Simulation summary

1. beta-Si3N4 in P63/m, P on Si's site, charge -1, atom: N with 2 Si at 1.74 Å and 1 P at 1.77 Å, 1.7 Å from the defect: r2SCAN ground-state Bader charge of N -2.19 e, N Bader charge variation ΔQ with respect to the perfect lattice 0.12 e